| formula | symmetry | case | theory | remark | result |
|---|---|---|---|---|---|
| thermal atomic layer deposition of ruthenium on Ru(10-15) with ruthenium acetylacetonate (Ru(acac)3) followed by O3 and then H2 | - | doses: 10 Pa for 2 s then 100 Pa for 10 s then 100 Pa for 10 s, with 5 s purges, acac: acetylacetonate | a mean-field microkinetic model on rev-vdW-DF2 (worse than guessing on published processes) | this model missed its lab check; every site acts as a step edge in the model; the precursor already loosens a ligand as it lands; the model has no sink for the precursor's carbon, so any that stays limits growth; self-limited growth | net per-cycle Ru growth at 200 °C 1.6 atoms/nm²; net per-cycle Ru growth at 300 °C 1.8 atoms/nm²; net per-cycle Ru growth at 400 °C 1.7 atoms/nm² |
| α-cristobalite SiO2(101) at a single-silanol coverage of 4.9 groups/nm² | - | etch step (*O)3SiBr + H2O(g) → (*O)2SiBr(OH) + *OH (H2O breaking the Si-O back bond), 1.63 nm² cell | transition-state theory on HSE06-D3(BJ)//r2SCAN+rVV10 with a CCSD(T) cluster correction | r2SCAN+rVV10 missed its lab check on barriers; a lower path may exist | log10 of the reaction rate per free site in s⁻¹ from the gas phase at 1 Torr and 25 °C -22.8; log10 of the reaction rate per free site in s⁻¹ from the gas phase at 1 Torr and 250 °C -12.3; log10 of the reaction rate per free site in s⁻¹ from the gas phase at 1 Torr and 600 °C -6.6; log base 10 of the per-second reaction rate constant of the adsorbed species at 25 °C -21.6; log base 10 of the per-second reaction rate constant of the adsorbed species at 250 °C -7.3; log base 10 of the per-second reaction rate constant of the adsorbed species at 600 °C 0.2 |
| monoclinic (P21/c) Hf0.5Zr0.5O2 with Be on 3.12% of the cation sites and compensating vacancies on 1.56% of the O sites | - | clamped to the polar phase's (111) plane at 0% biaxial strain, in its own lowest orientation, one quasi-random Zr16Hf15BeO63 cell | r2SCAN+rVV10 | the monoclinic phase is strongly distorted | effective coordination number of O 3.1; average length of bonds to O 2.098 Å |
| ZnInGaO4 (indium gallium zinc oxide) | R3m | Se_O center, on the 3a site with 1 Ga + 3 Zn neighbours at a mean 1.98 Å | r2SCAN | - | Q_Bader(Se), q = +6 2.05 e; Q_Bader(Se), q = +2 -0.04 e; Q_Bader(Se), q = +1 -0.56 e; Q_Bader(Se), q = 0 -0.87 e |
| the gas-phase ion-pair formation e⁻ + CClBrI2 → CBrI2⁺ + Cl⁻ + e⁻ | - | - | B2GP-PLYP-D3(BJ)//ωB97X-D3(BJ) | not checked against measurements | thermodynamic threshold (T = 0 K) 6.75 eV |
| ScAl7N8 | Cm | B_i center, an ordered alloy | r2SCAN with HSE06 band edges | a lower state may be missing; a charge may not be stable; an unsure finite-size correction; the host's gap may be too narrow | ε(2-/3-) − E_v 5.12 eV; E_c − ε(2-/3-) 0.23 eV |
| Ta2V3Si | P63/mmc | r2SCAN structure | PBEsol + Boltzmann transport with a constant mean free path | the same calculation in r2SCAN missed its lab check | low-field Hall coefficient R_0 for H ∥ a at T = 295 K 2.94 ×10⁻¹⁰ m³/C; low-field ordinary R_H (295 K, H ∥ c) -2.61 ×10⁻¹⁰ m³/C; ordinary Hall effect (OHE) coefficient averaged over orientations at 295 K (weak field, negative for electrons) 1.09 ×10⁻¹⁰ m³/C |
| bare Co(0001) | - | reaction MoO2Cl2 → MoOCl2* + O* at a full inhibitor layer of acetylacetone (enol) (bound by Hacac → C5H7O2* + ½ H2; 2.7 per nm²), less one molecule per cell,, 1.47 nm² cell | r2SCAN+rVV10 | not checked against measurements | ΔE_rxn (separated reactants → adsorbed products) -2.06 eV |
| single F-for-O substitution in amorphous-phase Ga2O3 | - | mean over sites, Fermi level at the conduction band minimum, against ½F2 and ½O2 | DD-PBE0 | a learned potential made the glass; not checked against measurements | formation energy in charge state +1 0.98 eV; formation energy in charge state -1 -0.11 eV |
| amorphous HfO2 with 6.7 OH per nm² | - | inhibitor layer of 1-hexyne (bound by BuCCH + OH* → C6H9* + H2O), 1.19 nm² cell | r2SCAN+rVV10 | this method missed its lab check on layers' densities and losses; one patch of a glass that a learned potential made; the full layer is unfavourable at 200 °C and 100 Pa | saturation coverage θ_sat (filled until no sites remain or further molecules gain over 0.7 eV less than the first) 5.0 molecules per nm² |
| surface-bound SiH3OCH(CH3)2 on silicon-terminated C54-TiSi2(111) | - | - | detailed balance with unit sticking on rev-vdW-DF2 | this method missed its lab check on binding energies | log10(k_des/s⁻¹) at 200 °C 10.5; log10(k_des/s⁻¹) at 300 °C 11.7; log10(k_des/s⁻¹) at 400 °C 12.5 |
| amorphous indium zinc oxide with an atomic In:Zn ratio of 1:5 | - | Zn atom (bonded to 4 O; 3.66 Å from the defect) at interstitial H (charge -1; as a hydroxyl; nearest metals Zn at 2.3 Å, Zn at 2.4 Å, Zn at 2.4 Å, Zn at 2.5 Å and In at 2.8 Å) | r2SCAN | not checked against measurements; a learned potential made the glass; it may ionize in a larger cell; metals trap two of the electrons, and in HSE06 such forms are almost never as stable as charge +1; without the cell's charged background, about 0.2 eV higher per unit of positive charge; with the core hole its sign may differ | Zn 1s BE shift (initial state only) vs. mean Zn BE of the defect-free film -0.27 eV; initial-state Zn 1s core-level binding energy shift relative to the same atom in the defect-free structure -0.51 eV |
| amorphous In-Zn oxide (In:Zn = 1:1) | - | In atom (bonded to 6 O; 3.42 Å from the defect) at an O vacancy (charge 0; the missing O was bonded to 2 In and 1 Zn; nearest metals Zn at 1.7 Å, In at 1.7 Å, In at 2.1 Å, In at 3.2 Å and In at 3.4 Å) | HSE06 on r2SCAN geometries | such values missed their lab check, which had only other elements; a learned potential made the glass | ¹¹⁵In NMR quadrupolar coupling parameter C_Q 187 MHz |
| TiAl3 (titanium trialuminide) | I4/mmm | Ru_Al center, the lowest of the inequivalent sites | PBEsol on r2SCAN geometries | not checked against measurements | defect formation energy of dissolved Ru, chemical potentials fixed by bulk Ru and bulk Al 0.44 eV |
| L12 Ni3Ge | - | - | r2SCAN + Boltzmann transport with electron-phonon scattering | this method missed its lab check on Hall coefficients for a constant mean free path | 295 K ordinary Hall coeff. (low field, − for electrons, + for holes) -10.9 ×10⁻¹⁰ m³/C; Hall mobility limited by electron-phonon scattering at T = 295 K 30 cm²/Vs |
| cyclo[C(C)CHCHCHCHCH] adsorbed on Mo(110) | - | - | rev-vdW-DF2 | - | Bader charge on the adsorbate (net) -1.76 e; ΔWF on adsorption, 1.12 nm² per adsorbate -0.46 eV; wavenumber of the stiffest harmonic adsorbate mode 3077 1/cm |
| non-crystalline In–Ga–Zn oxide with [In]:[Ga]:[Zn] = 2:1:2 | - | Ga atom (bonded to 4 O; to 5 O without the defect; 3.04 Å from the defect) at interstitial H (charge -1; as a hydroxyl; nearest metals Zn at 2.5 Å, In at 2.7 Å, Ga at 2.7 Å, Ga at 2.9 Å and Ga at 3.0 Å) | LAK on r2SCAN geometries | such values missed their lab check; a learned potential made the glass; it may ionize in a larger cell; metals trap two of the electrons, and in HSE06 such forms are almost never as stable as charge +1; includes a lasting rearrangement of the glass | ⁷¹Ga quadrupolar coupling constant C_Q 31.3 MHz |
| amorphous indium gallium oxide with an atomic In:Ga ratio of 1:1 | - | O atom (of a hydroxyl; neighbours Ga at 1.88 Å (which has 4 O), Ga at 1.96 Å (6 O); H at 1.002 Å; 1.0 Å from the defect) at interstitial H (charge -1; as a hydroxyl; nearest metals Ga at 2.4 Å, Ga at 2.4 Å, Ga at 2.6 Å, In at 2.9 Å and In at 3.1 Å) | HSE06 ΔSCF on r2SCAN geometries | a learned potential made the glass; it may ionize in a larger cell; metals trap two of the electrons, and in HSE06 such forms are almost never as stable as charge +1; includes a lasting rearrangement of the glass; without the cell's charged background, about 0.2 eV higher per unit of positive charge | O 1s BE shift vs. mean O BE of the defect-free film 0.99 eV |
| Hf(NEtMe)4 adsorbed on Si(100)-(2×1), with one OH and one H on each dimer, and every OH on the same side of the row | - | coverage 0.42 per nm², intact | rev-vdW-DF2//r2SCAN+rVV10 | not checked against measurements; at best metastable, as a reacted form is lower in r2SCAN+rVV10 | E_ad (negative values indicate attraction to the surface) -0.94 eV |
| H⁺ dissociation from aqueous [GeCl4(OH)(H2O)]⁻ to form [GeCl4(OH)2]²⁻ | - | - | ωB97M-V/C-PCM//B3LYP-D4 with no outer waters and a literature proton hydration energy | the same calculation in ωB97M-V/SMD missed its lab check | pKa value at 25 °C 0.7 |
| gas-phase reaction [ZnCl(OMe)]2 → 2 ZnCl(OMe) | - | - | a collision-limit estimate on PBE0-D3(BJ) | not checked against measurements | log10 of an upper bound on the high-pressure rate constant in s⁻¹ at 200 °C -1.6; log10 of an upper bound on the high-pressure rate constant in s⁻¹ at 300 °C 2.0; log10 of an upper bound on the high-pressure rate constant in s⁻¹ at 400 °C 4.5 |
| δ-Ni2Si(100) slab in which one Ni atom 4.4 Å below the Ni-terminated surface is replaced by In | - | axes b < a < c | rev-vdW-DF2 | - | height h of In above the top atoms of the bare surface -4.23 Å; In offset from the lattice site 0.17 Å; nearest In–Ni separation 2.57 Å; nearest In–Si separation 2.61 Å; partial charge on In from Bader analysis 0.52 e; maximal displacement magnitude among host atoms 0.51 Å |
| clean (0001) facet of α-phase Al2O3 | - | ordered monolayer of the thiol C11H25NS (R-SH → RS* + H*, R = 11-aminoundecyl, H* on a surface anion), 3.41 molecules per nm², 2 per cell | rev-vdW-DF2 | this kind of calculation missed its lab check; such changes were mostly too negative | ΔWF upon coating (vacuum-level offset, band bending not included) 1.31 eV |
| wurtzite AlN | P63mc | As on Al's site, charge -1, spin 1/2, about Cs symmetry, nucleus: Al with 4 N at 1.82 to 1.91 Å, 3.43 Å from the atom with the most spin | DD-PBE0 on HSE06 geometries | this charge is never the stable one | ²⁷Al quadrupolar coupling constant -4.54 MHz; Voronoi atomic spin population ρ 0.008 electrons |
| the aqueous equilibrium [WO2Cl(OH)(H2O)2] + Cl⁻ + H⁺ ⇌ [WO2Cl2(H2O)2] + H2O | - | - | ωB97M-V/SMD//B3LYP-D4 with 12 explicit outer waters plus a DLPNO-CCSD(T) correction found without them | not checked against measurements, and ωB97M-V/SMD's mean absolute error on binding constants is 1.8 log units | logarithmic equilibrium constant log K at 25 °C -4.9 |
| Ag ad-cluster of 6 atoms on Ir(111) | - | lowest form found, unreacted with the surface | PBEsol | the same calculation in r2SCAN+rVV10 missed its lab check | energy per atom to break the cluster up completely into isolated adatoms on the surface 0.18 eV; energy required to detach a single atom from the cluster onto the bare surface as an isolated adatom 0.28 eV; ΔE per atom relative to bulk metal 0.04 eV; cohesive energy per atom of the adsorbed cluster, including its bonding to the surface, vs. free atoms (positive = bound) 3.05 eV; binding energy relative to separate adsorbed clusters of 4 and 2 atoms (positive if bound) 0.45 eV; binding energy relative to separate adsorbed clusters of 3 and 3 atoms (positive if bound) 0.40 eV |
| S + Zn system (two neutral atoms in free space) | - | lowest electronic state found, relative to the separate atoms | scalar-relativistic PBE0 | not checked against measurements | interatomic potential at 0.2 Å 9087.9 eV; interatomic potential at 0.25 Å 5674.2 eV; interatomic potential at 0.3 Å 3679.3 eV; interatomic potential at 0.35 Å 2468.0 eV; interatomic potential at 0.4 Å 1722.3 eV; interatomic potential at 0.45 Å 1248.7 eV |
| tetragonal HfO2 in P42/nmc with Gd at 6.25% and Ti at 3.12% of the cation sites and O vacancies at 1.56% of the O sites for charge neutrality | - | stress-free, one quasi-random Hf29Gd2TiO63 cell | HSE06 on r2SCAN+rVV10 geometries | not checked against measurements; 4f levels left out | calculated band gap (counting any defect levels) 5.4 eV |
| the reaction HCl* → Cl* + H* on N-terminated ε-TaN(10-11) | - | - | harmonic transition-state theory on RPBE//rev-vdW-DF2 | no saddle, as the path falls straight to the products; a reactant or product has no intact minimum | log10 of the site-normalized backward rate constant in s⁻¹ at unit coverages, 300 °C -8.5 |
| polar orthorhombic (Pca21) HfO2 with Sc on 12.5% of the cation sites and compensating vacancies on 3.12% of the O sites | - | (111) film at 0% biaxial strain, one quasi-random Hf28Sc4O62 cell, single domain, axis 1 the long one and 3 along the polarization as counted from fluorite | r2SCAN+rVV10 | - | frozen-ion piezoelectric stress coefficient e33 0.52 C/m2; relaxed-ion minus clamped-ion piezoelectric constant e33 -1.39 C/m2; C33 at fixed internal atomic coordinates 444 GPa |
| non-crystalline In–Ga–Zn oxide with [In]:[Ga]:[Zn] = 5:1:3 | - | Zn atom (bonded to 4 O; to 5 O without the defect; 2.96 Å from the defect) at interstitial H (charge -1; as a hydroxyl; nearest metals Zn at 2.6 Å, In at 2.6 Å, Zn at 3.0 Å, In at 3.0 Å and In at 3.2 Å) | r2SCAN | such values missed their lab check; a learned potential made the glass; it may ionize in a larger cell; metals trap two of the electrons, and in HSE06 such forms are almost never as stable as charge +1; includes a lasting rearrangement of the glass | ⁶⁷Zn quadrupolar coupling constant C_Q 33.5 MHz; EFG asymmetry parameter η 0.21 |
| amorphous HfSiO4 network | - | reaction Hf-O + H2 → Hf-H + H-O of one molecule with one Hf-O bond, at one 1.94 Å bond picked for a low transition state and for a low product, with the attacked Hf bonded to 7 O, and the leaving O to 2 Hf at an angle of 122° to the bond | r2SCAN on r2SCAN+rVV10 geometries | barely checked against measurements; a learned potential made the glass; other bonds change too; probably about 0.2 eV too low, to judge by coupled cluster on molecules; the search is unsure in glasses with a metal; the attacked bond doesn't fully break | relative TS energy ΔE_TS (w.r.t. the gas-phase reactant and guest-free glass) 1.11 eV; reaction barrier measured from the molecule's most stable state beside the bond 0.64 eV |